First-principles data

- InAgSe2 (P-42_1m), same cell size and shape as YAgSe2: r²SCAN elastic modulus C11 64.06 GPa, elastic modulus C12 40.34 GPa, elastic modulus C13 40.68 GPa, elastic modulus C33 58.97 GPa, elastic modulus C44 -12.68 GPa
- Cd2Al2SiGeO8F2 (C2): SevenNet-0+D3(BJ) (machine-learned potential) lowest optical-branch frequency at the BZ center (negative for an imaginary mode) 35.66 cm^-1
- Gd2S3-type yttrium oxide, (001) biaxial strain, ε = +0.8%: r²SCAN cell length a 6.025 angstrom, b 3.343 angstrom, unit-cell edge length c 12.82 angstrom, ρ 5.808 g cm⁻³, nearest-neighbor distance averaged over all atoms 2.273 angstrom, shortest O nearest-neighbour distance 2.240 angstrom [experimental value: unstrained Y2O3 (cubic, Mn2O3 type, Ia-3): density 5.01 g/cm³ (X-ray cell dimensions)]
- C10H14FeN4O12 (P-1), pressurized to 2 GPa: PBEsol+SOC calculated bandgap energy 0.17 eV